Within PET-OMAD-S (machine-learned potential), ordered InP0.5As0.5 (space group P-4m2) ((001) in-plane biaxial strain of -3%) (remark: without LO-TO splitting) is found to have a highest Γ-point phonon frequency of 310 cm-1.
Within PBE, ordered Sc0.75In0.25N (space group C2/m) ((001) in-plane biaxial strain of -1%) is found to have a unit cell dimension a of 10.55 Å, a b-axis lattice constant of 3.202 Å, a c of 5.614 Å, a crystallographic density Dx of 5.424 g/cm3, a mean nearest-neighbor separation of 2.230 Å and a min. N–1NN distance of 2.210 Å.